At the ωB97M-V/SMD//B3LYP-D4 level, the aqueous cleavage of the Si-N bond of Si(NH2)3-N(SiH3)2 (a cluster model of silicon nitride) by acetic acid (with 3 extra explicit water molecules and 1 M etchant, via an associative route) (remark: this method missed its lab check; probably overstates the barrier, as another protonated group would leave first; ωB97M-V's Si-N barriers are far below those from measured etch rates) shows a Gibbs energy barrier at 25 °C (largest rise from the reactants or any minimum reached first) of 104.2 kJ/mol, a log10 of the Eyring rate per bond in s⁻¹ (25 °C, 1 mol/L of etchant) of -5.5 and a log10 of the second-order Eyring rate constant per bond in L mol⁻¹ s⁻¹ (25 °C, dilute limit) of 2.1.
According to CCSD(T)//PBE0-D3(BJ), the gas-phase reaction SiMe3(OEt) → SiHMe3 + MeCHO (remark: not checked against measurements) has an activation enthalpy at 298 K (one step) of 304.9 kJ/mol.
According to LC-ωPBE-D3(BJ)/SMD//B3LYP-D4, Si–N bond cleavage by OH⁻ at Si(NH2)2-NH in the Si(NH2)2NH(SiH2NH) ring (silicon nitride cluster model) in aqueous solution (with 3 extra explicit water molecules and 1 M etchant, via an associative route) (remark: this method missed its lab check) has a Gibbs energy of the reactant complex relative to the separated reactants (25 °C) of 33.6 kJ/mol, a Gibbs energy of the first transition state relative to the separated reactants (Si-O forms and H transfer, 25 °C) of 61.1 kJ/mol, a Gibbs energy of the intermediate relative to the separated reactants (adduct, 25 °C) of 13.2 kJ/mol, a Gibbs energy of the second transition state relative to the separated reactants (Si-N breaks and H transfer, 25 °C) of 18.4 kJ/mol and a Gibbs energy of the product complex relative to the separated reactants (25 °C) of -79.5 kJ/mol.
According to r²SCAN+rVV10//rev-vdW-DF2, the surface dissociation step CH2CH* + * → CH2C* + H* on Ni/Si-terminated NiSi(111) (remark: the same calculation in rev-vdW-DF2 missed its lab check) has an activation barrier from the adsorbed reactant of 2.12 eV.
According to HISS, near-interface H interstitial in SiO2/Si(110) (0.0 Å on the Si side of interface 2, coordinated by 1 O at charge +1 and by 1 Si at charge -1) (remark: one site in one model; a charge may be bound only by the small cell; its depth differs with its charge; the same calculation in HSE06 missed its lab check) has an effective correlation energy U (charge 0) of -0.48 eV.
At the ωB97M-V//r²SCAN+rVV10 level, the reaction Hf* + 4 F* + 2 Si(CH3)3(OCH3)(g) → Hf vacancy + HfF2(OCH3)2(g) + 2 SiF(CH3)3(g) at a top Hf atom (originally bonded to 5 F and 1 O) on a-HfO2 with 6.7 F/nm² (1.19 nm^2 surface supercell) (remark: r2SCAN+rVV10 missed its lab check on which materials etch; one patch of a glass that a learned potential made; the surface is metastable, as it has a lower form) shows an overall reaction energy per atom removed of 4.21 eV.
At the optB88-vdW//r²SCAN+rVV10 level, (benzene)(1,3-cyclohexadiene)ruthenium adsorbed on amorphous Al2O3 surface bearing 7.2 OH groups per nm² (simulation cell cross-section 1.11 nm²) (remark: not checked against measurements; includes a surface proton's move; one patch of a glass that a learned potential made; the slab has a lower form) shows a molecular adsorption energy (negative if bound) of -1.11 eV.
According to ωB97M-V/SMD//B3LYP-D4 with 12 explicit outer waters, [GaF3(H2O)3] in water (geometry: octahedral, multiplicity: 1) has a total intrinsic atomic orbital charge on the outer waters of 0.21 e.
At the r2SCAN level, Si substituting for Al at the (112)[1-10] symmetric tilt grain boundary in θ-CuAl2 (substituting for Al 1.9 Å from the boundary plane, one solute atom per 0.83 nm²) (remark: not checked against measurements) shows a segregation energy from a substitutional site in bulk CuAl2 (negative if bound) of 0.03 eV.
At the ωB97M-V//r²SCAN+rVV10 level, the reaction SnCl4 → SnCl3* + Cl* (opening one of the surface's Si-Si bonds) on Si(100)-(2×1), with one H on each dimer atom (1.18 nm² cell) (remark: not checked against measurements; other bonds change too) shows a reaction energy (from the separated reactants to the adsorbed products) of -1.07 eV.
At the RPBE level, Mn at the Σ7 (111) twist grain boundary in fcc Cu (0.86 at/nm² of solute) (remark: the same calculation in r2SCAN missed its lab check) shows a segregation energy from its most stable site in bulk Cu (negative if bound) (most stable site) of -0.02 eV.
At the r2SCAN level, P on Si's site at the coherent twin boundary on (111) in SiC in F-43m (a rotation twin, charge +1) (remark: not checked against measurements) shows a segregation energy (on the site nearest the fault plane, negative if bound, from the side of the polar fault on which the guest's energy is lower) of 0.141 eV and a segregation energy (on the lowest site near the fault, negative if bound, from the side of the polar fault on which the guest's energy is lower) of 0.003 eV.
According to r²SCAN-D4/SMD//B3LYP-D4, the aqueous cleavage of the Si-O bond of SiF2-O in the ring SiF2O(SiH2O)4 (a cluster model of SiO2) by acid hydrolysis with H3O⁺ (with 3 extra explicit water molecules and 1 M etchant, via an associative route) (remark: this method missed its lab check; the change with temperature is unreliable; probably too high, as the hydronium must stay beside the bond) has a log10 of the Eyring rate per bond in s⁻¹ (80 °C, 1 mol/L of etchant) of 0.0 and a log10 of the Eyring rate per bond in s⁻¹ (160 °C, 1 mol/L of etchant) of 0.3.
At the CCSD(T) with measured sublimation enthalpies level, the reaction MoHCp(CO)3(g) + 5/2 HCHO(g) → Mo(s) + 5/2 C2H2(g) + 11/2 CO(g) + 3 H2(g) shows a reaction enthalpy at 298 K of 5.85 eV.
At the ωB97X-D3(BJ) level, the reactant-side complex in the vapor-phase reaction between Si(OCH3)3(CH2CH2CH3) and Si(OH)2(OSiH3)2 (product Si(OCH3)2(CH2CH2CH3)(OSi(OH)(OSiH3)2), byproduct CH3OH) (singlet; second reactant: a molecular model of a geminal silanol; surface modeled: silica) shows a Si-O distance (bond that the reaction breaks) of 1.65 Å, a Si-O Mayer bond order (bond that the reaction breaks) of 1.07, a H-O distance (bond that the reaction breaks) of 0.97 Å, a H-O Mayer bond order (bond that the reaction breaks) of 0.91, a Si-O distance (bond that the reaction forms) of 3.73 Å and a Si-O Mayer bond order (bond that the reaction forms) of 0.00.
At the r²SCAN-D4/SMD//B3LYP-D4 level, the aqueous oxidation of the Si-H bond of Si(SiH3)3-H (a cluster model of silicon) by H2O2 with NH3 (3 further explicit waters, etchant at 1 mol/L, its parts already together, multistep oxidation) (remark: this method missed its lab check) shows a Gibbs energy of the reactant complex relative to the separated reactants (25 °C) of 33.5 kJ/mol, a Gibbs energy of the first transition state relative to the separated reactants (Si-O forms, 25 °C) of 64.1 kJ/mol, a Gibbs energy of the intermediate relative to the separated reactants (adduct, 25 °C) of 54.1 kJ/mol, a Gibbs energy of the second transition state relative to the separated reactants (H-O forms, Si-H breaks and O-O breaks, 25 °C) of 76.9 kJ/mol and a Gibbs energy of the product complex relative to the separated reactants (25 °C) of -381.2 kJ/mol.
At the ωB97M-V//PBE0-D3(BJ) level, the gas-phase reaction Co(iPr-amd)2 → CoH(iPr-amd) + CH3CH(CH3)NC(CH3)NC(CH3)CH3 (iPr-amd: N,N'-diisopropylacetamidinate) (remark: this method missed its lab check on main-group barriers; the saddle lies below the separated products) shows an activation enthalpy at 298 K (one step) of 158.5 kJ/mol.
According to ωB97M-V with measured sublimation enthalpies, the reaction Ir(C2H4)2Cp(g) + 5/2 H2(g) → Ir(s) + 9/2 C2H4(g) (remark: this method missed its lab check) has a reaction enthalpy at 298 K of -0.01 eV.
At the HISS level, F_O in amorphous In-Zn oxide (In:Zn = 1:2) (per-site values, averaged) (remark: a learned potential made the glass; not checked against measurements; the sites that gave a value needn't be typical) shows a reaction energy of filling the O vacancy (negative if favourable) (from ½F2, charge 0 when empty and +1 when filled, Fermi level at the conduction band minimum) of -4.47 eV.
At the r2SCAN level, Sb on B's site in zinc-blende BP in F-43m (charge +1, 1 unpaired electron) shows an on-site force constant of Sb (softest direction) of 21.8 eV/Å², an on-site force constant of Sb (intermediate direction) of 22.0 eV/Å² and an on-site force constant of Sb (stiffest direction) of 22.0 eV/Å².
According to scalar-relativistic Hartree-Fock, a pair of neutral F and Al atoms in vacuum (zero of energy at infinitely separated atoms, lowest electronic state obtained) (remark: not checked against measurements) has an interaction energy (0.8 Å apart) of 79.01 eV, an interaction energy (0.9 Å apart) of 43.33 eV, an interaction energy (1 Å apart) of 21.88 eV, an interaction energy (1.1 Å apart) of 9.379 eV, an interaction energy (1.2 Å apart) of 2.230 eV and an interaction energy (1.3 Å apart) of -1.741 eV.
According to LDA, rutile TiO2 with 2 Al for Ti and 1 O vacancy in 8 formula units (lowest arrangement found, (100) film at +2% biaxial strain, space group P1, the ideal rutile cell's axes, single domain at 0 K and fixed strain) (remark: the same calculation in r2SCAN+rVV10 missed its lab check; undoped rutile TiO2 comes out much too soft) has a permittivity between fields of ±1 MV/cm (normal to the film) of 29.3, a polarization induced by 1 MV/cm (normal to the film, in the stiffer sense) of 2.44 μC/cm² and an energy density stored at 1 MV/cm (normal to the film, in the stiffer sense) of 1.21 J/cm³.
At the ωB97M-V//ωB97X-D3(BJ) level, the gas-phase dissociative electron attachment e⁻ + HfCp2(OH) → HfCp(OH) + Cp⁻ (remark: not checked against measurements; spin-contaminated) shows a thermochemical threshold energy at 0 K of 2.54 eV.
According to r²SCAN-D4//ωB97X-D3(BJ), the gas-phase ion-pair formation e⁻ + ZrMeCl2 → ZrMeCl⁺ + Cl⁻ + e⁻ (remark: not checked against measurements) has a thermochemical threshold energy at 0 K of 8.46 eV.
According to scalar-relativistic LDA, a pair of neutral Ni and Mo atoms in vacuum (lowest-energy electronic solution found, classical scattering integral over the repulsive part of the pair potential, energy as ECM) (remark: not checked against measurements) has a momentum-transfer cross section (at 100 eV) of 3.66 Å², a momentum-transfer cross section (at 300 eV) of 2.37 Å², a momentum-transfer cross section (at 1000 eV) of 1.36 Å² and a momentum-transfer cross section (at 3000 eV) of 0.735 Å².
At the optB88-vdW//rev-vdW-DF2 level, amidinate ligand loss (Al(Me-amd)Cl* → AlCl* + Me-amd*) on the Al/Ir termination of IrAl(110) (Me-amd: N,N'-dimethylacetamidinate) (remark: this method puts whole depositions too far uphill) shows a reaction energy (each species adsorbed separately) of 0.26 eV.
At the r²SCAN+rVV10 level, wurtzite GaN with 16.7% Mg and 16.7% Si on the cation sublattice ((0001) thin film under +2% biaxial strain, one quasirandom Ga32Mg8Si8N48 supercell, monodomain state) (remark: this method missed its lab check) shows a piezoelectric constant d33,f of a clamped film (along its normal) of 3.84 pm/V.
According to vdW-DF2, hexafluorobutadiene adsorbed on bare CoSi2(111), ending in a Si-Co-Si trilayer (molecular adsorption, coverage 0.91 nm⁻²) (remark: at best metastable, as a reacted form is lower in r2SCAN+rVV10) has a shortest bond from adsorbate C to surface Si of 2.01 Å.
According to CCSD(T)//ωB97X-D3(BJ), the BF3 + NH3 dissociation channel of the isolated BF3(NH3) molecule (remark: not checked against measurements) has a bond dissociation energy at 0 K of 0.82 eV.
According to ωB97M-V without VV10//ωB97X-D3(BJ), gaseous Zr(NMe2)3 (name: tris(dimethylamido)zirconium) (remark: not checked against measurements) has a mean static electronic polarizability of 24.8 Å³.
At the ωB97M-V/SMD//B3LYP-D4 level, acid hydrolysis of the Ga–P bond in the GaP cluster model GaCl2(H2O)-PH2 by aqueous H3O⁺ (hydrolysis reaction, 3 additional explicit waters, etchant concentration 1 mol/L) (remark: this method missed its lab check; the metal has fewer neighbors than in many solids, so may react far more easily than its film; the metal may hold too few waters; ωB97M-V's barriers on metals are below measured ones) shows a Gibbs energy barrier at 25 °C (largest rise from the reactants or any minimum reached first) of 62.8 kJ/mol and a log10 of the Eyring rate per bond in s⁻¹ (25 °C, 1 mol/L of etchant) of 1.8.
According to r2SCAN, Mn substituting for Al at the Σ5 (310)[001] symmetric tilt grain boundary in CsCl-type RhAl (one solute atom per 0.84 nm²) (remark: not checked against measurements) has a Rice-Wang change in the work of separation per solute atom (negative if embrittling) (solute left where the cleavage finds it) of 0.10 eV, a change in the work of separation per area (solute left where the cleavage finds it) of 0.02 J/m² and a free-surface segregation energy from a substitutional site in bulk RhAl (negative if bound) (solute left where the cleavage finds it) of 0.03 eV.